Calculated properties

ordered Sn₀.₅Si₀.₅O₂ [Cmmm, no. 65], (010) slab, film thickness 12.9 Å by HSE06 => computed direct band gap 3.190 eV
WCoB [Pnma], (001) surface, 13.1 Å film by PBEsol => surface energy 4.36 J m-2
GeCSi₆O₁₆ [P4̄, no. 81] by r²SCAN+rVV10 (remark: doubtful: it includes the strain energy of another functional's geometry) => E_f -2.62 eV atom⁻¹
Ag, (101̄0)-oriented film, with a thickness of about 10 Å by PBEsol => D(E) averaged from about 0.2 eV below to about 0.2 eV above EF 0.292 states/eV per atom
CsCl-type TiRu, neutral vacant ruthenium site, 32-atom cell, Ti-rich growth conditions by optB86b-vdW (remark: doubtful: it includes the strain energy of another functional's geometry) => defect formation enthalpy ΔHf 1.35 eV
W4S5Te3 [P3m1], Nb substituting for W (site 4 of 4), 1 in 12 by PBE (remark: doubtful: it includes the strain energy of another functional's geometry) => ΔE_sub -1.31 eV
WMo₂SnTe₈ [Pm, no. 6], two-dimensional crystal, layer number N = 1 by PBE+D3(BJ) => computed energy gap 0.00 eV
ordered Ge₀.₂₅Si₀.₇₅O₂ [C2/m, no. 12] by HSE06@PBE => computed width of the largest electronic gap close to EF 5.417 eV, computed highest occupied to lowest unoccupied eigenvalue gap 5.417 eV
FeNiB₂ [Amm2, no. 38] by PBEsol => D(E) averaged from about 0.2 eV below to about 0.2 eV above EF 0.457 states/eV per atom, ⟨vF⟩ 2.970 10⁵ m/s, spin polarisation near the Fermi level 5.37 %, highest spin moment of any atom 0.931 μ_B
ZrO₂ [Pca2₁, no. 29], (100) slab, film thickness 10.4 Å by PBE (remark: doubtful: it includes the strain energy of another functional's geometry) => surface energy 1.12 J m-2 [experimental value: ZrO2 (monoclinic, P21/c): mean surface energy 2.9 J/m² (surface enthalpy, hydrated surface, averaged over facets, calorimetry on nanoparticles)]
Ga₂AlAs₃ [P3m1, no. 156], (112̄0) slab, film thickness 8.1 Å by SevenNet-l3i5 (machine-learned potential) => surface energy 0.59 J m-2
ordered GaSe₀.₅S₀.₅, neutral vacant gallium site (next to 1 Ga and 3 S) in a sheet, 36-site supercell by HSE06+D3(BJ) => computed width of the largest electronic gap close to EF 1.661 eV, computed highest occupied to lowest unoccupied eigenvalue gap 0.355 eV, total spin magnetic moment of the cell 1 μ_B, highest spin moment of any atom 0.123 μ_B
ordered Sb₂Se₁.₅S₁.₅ [Pmn2₁, no. 31] by PBE+D3 => direction-averaged hole mass mh (harmonic mean) 1.363 m₀
Al₃InGa₂As₆ [P1, no. 1] by r2SCAN => mixing enthalpy with respect to Imm2 In₂GaAs₃ and Imm2 Al₂GaAs₃ 4.144 meV atom⁻¹
ordered Mg₀.₅Cd₀.₅CuO₂ [Pm, no. 6] by PBEsol => magnetic moment per atom 0.15 μB/atom
La2Pd2Cd [P4/mbm], neutral Pd interstitial, 30-atom cell, from the pure elements by optB86b-vdW (remark: doubtful: it includes the strain energy of another functional's geometry) => defect formation enthalpy ΔHf 0.18 eV
ordered Hg₀.₅Zn₀.₅Te [R3m, no. 160], (112̄0) slab, film thickness 4.4 Å by PBEsol => surface energy 0.19 J m-2
FeNiI₄ [P2₁/m, no. 11], two-dimensional crystal, layer number N = 1 by rVV10 => workfunction 5.29 eV
HfTiS2Se2 [P3m1], Bi substituting for Se (next to 3 Hf), 1 in 8 by r²SCAN+D3(BJ) => computed highest occupied to lowest unoccupied eigenvalue gap 0.000 eV
Mo₂ReS₅Se [Cm, no. 8] by LDA => E_f -0.89 eV atom⁻¹
ordered AlS₀.₅Se₀.₅ [P6̄m2, no. 187] by LDA => direction-averaged hole mass mh (harmonic mean) 0.465 m₀, arithmetic mean of the Voigt and Reuss shear moduli 19.67 GPa, aggregate Young's modulus Y (VRH) 49.44 GPa, second-order elastic constant C11 108.3 GPa, second-order elastic constant C12 28.19 GPa, second-order elastic constant C13 10.42 GPa
TaPt₃ [Pmmn, no. 59] by r2SCAN => D(E) averaged from about 0.4 eV below to about 0.4 eV above EF 0.504 states/eV per atom
TiNbO₄ [I4̄m2, no. 119] by CHGNet 0.3.0 (machine-learned potential) => volume 12.6 Å3/atom
ordered Sn₀.₅Ge₁.₅SiN₄ [Pm, no. 6], substitutional bismuth impurity at the germanium site (site 1 of 3), 1-in-6 replacement by r2SCAN (remark: doubtful: it includes the strain energy of another functional's geometry) => ΔE_sub 4.67 eV